{"formula": "Sr2NiO3Cl (100)", "sg": "P4/nmm, #129", "case": "7.6 Å thick", "xc": "r2SCAN+rVV10", "remark": "doubtful: the gap is so narrow that the bands may be crossed or inverted", "computed electronic band gap [eV]": 0.10}
{"formula": "Na3GaI4", "sg": "I4/mmm", "case": "neutral Na-on-Ga antisite, 32-atom cell", "xc": "LAK", "computed largest gap near EF [eV]": 2.556, "computed ε(lowest unoccupied) − ε(highest occupied) [eV]": 2.556}